DFT results

When HfTiCN (Pmma, no. 51) is calculated with SCAN, the density of states within about 0.2 eV of the Fermi energy is 0.405 states/eV per atom.